{"formula": "4H-SiC", "case": "point defect Taᵢ, 4H polytype, charge 0, spin 1/2, about C3v symmetry, nucleus: C with 4 Si at 1.87 to 1.89 Å, 5.03 Å from the atom with the most spin, mean of 3 alike", "xc": "PBEsol on HSE06 geometries", "isotropic ¹³C hyperfine coupling a [MHz]": 12.9, "axial ¹³C hyperfine coupling b (A∥ = a + 2b) [MHz]": 0.60, "net spin on the atom (in its Voronoi cell) [electrons]": 0.007}